Simulation summary

Compound  Symmetry  System  Theory  Result
Co3Ni4Al7  Pm  neutral Al vacancy (site 1 of 7), 28-atom cell  r2SCAN meta-GGA  mean outward relaxation of the nearest neighbours around the defect -0.026 Å; maximum host-atom displacement Δr$_{max}$ 0.059 Å
Ca$_{2}$AgIn  Fm$\bar{3}$m, No. 225  -  BEEF-vdW  N(E) within ~0.4 eV of E$_{F}$ 0.664 states/eV per atom
BaAg$_{2}$GeSe$_{4}$  I222, No. 23  As incorporated on the Se sublattice, 1 in 16  PET-MAD-S 1.6 (machine-learned potential)  ΔE$_{sub}$ 1.35 eV
Sc$_{2}$ZrN$_{3}$(10$\bar{1}$0) surface  P$\bar{3}$m1, No. 164  13.8 Å film  HSE06 hybrid DFT  work function 3.95 eV